Formula & Space group & Theory & Bulk elastic modulus [GPa] \\
\hline
MoPt2Si2Ge & Pmc21 & PBEsol & 202 \\